Computed values

## Mg2Pd3Si [R-3m]
DFT-r2SCAN results
Vzz(Mg): -0.77 ×10²¹ V/m²
magnesium electric field gradient (EFG) asymmetry parameter: 0.00
magnitude of e²qQ/h at the Mg site: 3.73 MHz
highest NQR transition frequency for Mg: 1.12 MHz
Vzz(Pd): -10.9 ×10²¹ V/m²
palladium electric field gradient (EFG) asymmetry parameter: 0.83

## BaAgMnSe3 [P2_1/m]
DFT-r2SCAN results
Vzz(Ag): -2.70 ×10²¹ V/m²
silver electric field gradient (EFG) asymmetry parameter: 0.94
Vzz(Ba): -2.43 ×10²¹ V/m²
barium electric field gradient (EFG) asymmetry parameter: 0.25
magnitude of e²qQ/h at the Ba site: 13.9 MHz
highest NQR transition frequency for Ba: 7.01 MHz

## Pd3ZnIn2 [P4/mmm]
DFT-r2SCAN results
Vzz(Zn): 0.76 ×10²¹ V/m²
zinc electric field gradient (EFG) asymmetry parameter: 0.00
magnitude of e²qQ/h at the Zn site: 2.24 MHz
highest NQR transition frequency for Zn: 0.672 MHz
Vzz(In): -1.05 ×10²¹ V/m²
indium electric field gradient (EFG) asymmetry parameter: 0.00

## Ca2Pd6B [Fm-3m]
DFT-r2SCAN results
Vzz(Ca): 0.00 ×10²¹ V/m²
Vzz(Pd): -5.63 ×10²¹ V/m²
palladium electric field gradient (EFG) asymmetry parameter: 0.00
magnitude of e²qQ/h at the Pd site: 89.8 MHz
highest NQR transition frequency for Pd: 26.9 MHz
Vzz(B): 0.00 ×10²¹ V/m²